First-principles data

Formula, System, Functional, Bond length from As to the ligand's carboxyl O [Å], Shortest bond length from As to hydroxide [Å], Longest bond length from As to hydroxide [Å]
[As(C₃H₃O₄)(OH)₂] in water, "trigonal pyramidal, singlet, ligand bound by 1 carboxyl O, protonated at carboxyl O; ligand, in any protonation state: malonate", B3LYP-D4/C-PCM with no outer waters, 1.952, 1.777, 1.799